GFN1-xTB (tight binding) gives GeSi3 in P3m1 a volume per atom of 23 A^3/atom.
PBEsol gives Zr3Bi2 in R-3m a B0 of 80 GPa.
r²SCAN gives Ag2CdSnS4 in Pm a S–neighbour distance averaged over the 4 closest atoms of 2.531 Å.
EV93 gives Ti2CrMn2Fe in C2/m (remark: doubtful) a theoretical VBM–CBM gap of 0.0 eV.
PET-MAD-S 1.6 (machine-learned potential) predicts that TiNbCN in I-4m2 has a lowest optical phonon frequency at Γ (imaginary shown as negative) of 134.5 cm⁻¹.
PET-MAD-S 1.6 (machine-learned potential) predicts that La3ZnIn2 in P4/mmm has a lowest optical phonon frequency at Γ (imaginary shown as negative) of 45.49 cm⁻¹.
r²SCAN predicts that PbHgSTe in Pmm2 has a lowest optical phonon frequency at Γ (imaginary shown as negative) of -39.55 cm⁻¹.
r²SCAN gives Ag4Pd4Ge in I4/mmm a lowest optical phonon frequency at Γ (imaginary shown as negative) of 77.35 cm⁻¹.
r²SCAN predicts that Hf2RuAu in Fm-3m has a mass density of 14.95 g cm⁻³, a ⟨dNN⟩ of 2.869 Å, a lattice parameter a of 6.627 Å and an average Au-site bond length (8 nearest neighbors) of 2.869 Å.
M06-SX predicts that Hg3SSe2 in Cc has a theoretical VBM–CBM gap of 0.2 eV.
LDA predicts that Mg2Cd2SSe3 in P3m1 (ε_biax = +1% in the (11-20) plane) has a strain energy Es of 1.216 meV per atom and an average in-plane normal stress (+ tensile, − compressive) of 0.756 GPa.
PBEsol predicts that Pt4Cu in I4/mmm has an E_form of -0.1 eV/atom.